DFT results

Task: estimate the DFT (r2SCAN) result for the (001) surface of Ta5Mo2C5 (space group I4/mmm).
Answer: γ_surf 1.77 J/m²

Q: What does r2SCAN+rVV10 give for the (10-10) surface plane of rhombohedral V3Tc3MnRu (space group R-3m, No. 166)?
A: The γ_surf is 3.46 J/m².

Q: What does DFT (r2SCAN) give for the (100) surface plane of monoclinic Mn4IrGa (space group P2_1/m, No. 11)?
A: The γ_surf is 1.67 J/m².

Task: estimate the DFT (r2SCAN) result for the (210) surface plane of orthorhombic TiNiGe (space group Pnma, No. 62) (ISPIN = 1).
Answer: γ_surf 1.88 J/m²

Q: What does DFT (r2SCAN) give for the (01-15) surface plane of rhombohedral Li4Pm2TlAl (space group R-3m, No. 166)?
A: The γ_surf is 1.00 J/m².

Q: What does DFT (r2SCAN) give for the (0001) surface plane of hexagonal HfZn3 (space group P6_3/mmc, No. 194)?
A: The γ_surf is 1.57 J/m².

Q: What does DFT (r2SCAN) give for the (100) surface plane of MgCu2-type CeNi2 (ISPIN = 1)?
A: The γ_surf is 1.49 J/m².

Task: estimate the DFT (r2SCAN) result for the (10-12) surface plane of hexagonal BaTcO3 (space group P6_3/mmc, No. 194).
Answer: γ_surf 1.30 J/m²

Task: estimate the r2SCAN+rVV10 result for the (100) surface plane of orthorhombic Ca2PbSnPo3Te (space group Pmmm, No. 47).
Answer: γ_surf 0.39 J/m²

Task: estimate the DFT (r2SCAN) result for the (121) surface of AuInSe2 (space group P42/m).
Answer: γ_surf 0.25 J/m²

Q: What does DFT (r2SCAN) give for the (331) surface plane of cubic Sr2Ta4H13 (space group F-43m, No. 216) (remark: perhaps lowered by a distortion)?
A: The γ_surf is 1.05 J/m².

Task: estimate the r2SCAN+rVV10 result for the (110) surface plane of tetragonal Zn3TeSe2 (space group I-4m2, No. 119).
Answer: γ_surf 0.62 J/m²